We ran r2SCAN meta-GGA on AlB2-type vanadium diboride (#191) (temperature: 600 K) and found that its median heat-carrier MFP is 99 nm, its κ-weighted median phonon speed is 6.2 km/s and its median τ of heat-carrying phonons is 16 ps.
We ran r2SCAN meta-GGA on calcium ruthenium oxide (CaRuO₄) (#2) (temperature: 300 K) and found that its median heat-carrier MFP is 12 nm, its κ-weighted median phonon speed is 2.7 km/s and its median τ of heat-carrying phonons is 3.9 ps.
We ran r²SCAN+rVV10 on barium aluminum telluride (BaAl₂Te₄) (#125) (temperature: 300 K) and found that its median heat-carrier MFP is 29 nm, its κ-weighted median phonon speed is 1.6 km/s and its median τ of heat-carrying phonons is 17 ps.
When potassium chromium selenide (KCrSe₂) (#166) (temperature: 300 K) is calculated with r2SCAN meta-GGA, the median heat-carrier MFP is 17 nm, the κ-weighted median phonon speed is 2.2 km/s and the median τ of heat-carrying phonons is 7.3 ps.
We ran r²SCAN+rVV10 on Sr₆Te₃SeS₂ (#12) (temperature: 300 K) and found that its median heat-carrier MFP is 37 nm, its κ-weighted median phonon speed is 2.0 km/s and its median τ of heat-carrying phonons is 16 ps.
When SrGeN₂ (#15) (temperature: 300 K) is calculated with r2SCAN meta-GGA, the median heat-carrier MFP is 16 nm, the κ-weighted median phonon speed is 2.8 km/s and the median τ of heat-carrying phonons is 6.2 ps.
We ran r²SCAN+U on InWO4 (Cmmm) (at 600 K) and found that its median heat-carrier MFP is 21 nm, its κ-weighted median phonon speed is 3.2 km/s and its median τ of heat-carrying phonons is 5.8 ps.
When CdAg₂SiS₄ (#121) (temperature: 300 K) is calculated with r2SCAN meta-GGA, the median heat-carrier MFP is 9.4 nm, the κ-weighted median phonon speed is 1.4 km/s and the median τ of heat-carrying phonons is 6.3 ps.
When holmium gallium sulfide (Ho₃GaS₆) (#36) (temperature: 600 K) is calculated with r2SCAN meta-GGA, the median heat-carrier MFP is 30 nm, the κ-weighted median phonon speed is 2.3 km/s and the median τ of heat-carrying phonons is 12 ps.
We ran r²SCAN+U on norbergite-type Fe₃BO₆ (temperature: 600 K) and found that its median heat-carrier MFP is 18 nm, its κ-weighted median phonon speed is 4.0 km/s and its median τ of heat-carrying phonons is 4.0 ps.
We ran r2SCAN meta-GGA on Bi2IrO6 (Pc) (at 300 K) and found that its median heat-carrier MFP is 3.4 nm, its κ-weighted median phonon speed is 1.9 km/s and its median τ of heat-carrying phonons is 2.9 ps.
We ran r2SCAN meta-GGA on MgBa₃Si₂O₈ (#147) (temperature: 300 K) and found that its median heat-carrier MFP is 1.3 nm, its κ-weighted median phonon speed is 1.8 km/s and its median τ of heat-carrying phonons is 0.97 ps.
We ran r²SCAN+U on SrNi2TeO6 (R3) (at 600 K) and found that its median heat-carrier MFP is 21 nm, its κ-weighted median phonon speed is 3.2 km/s and its median τ of heat-carrying phonons is 5.4 ps.
We ran r²SCAN+rVV10 on CrP2S6 (R3) (at 600 K) and found that its median heat-carrier MFP is 26 nm, its κ-weighted median phonon speed is 2.9 km/s and its median τ of heat-carrying phonons is 7.7 ps.
We ran r²SCAN+rVV10 on potassium sodium antimonide (KNa₂Sb) (#225) (temperature: 300 K) and found that its median heat-carrier MFP is 7.1 nm, its κ-weighted median phonon speed is 2.0 km/s and its median τ of heat-carrying phonons is 3.2 ps.
When Mn5Si3-type Zr5Si3 (P63/mcm) (at 600 K) is calculated with r2SCAN meta-GGA, the median heat-carrier MFP is 48 nm, the κ-weighted median phonon speed is 3.6 km/s and the median τ of heat-carrying phonons is 14 ps.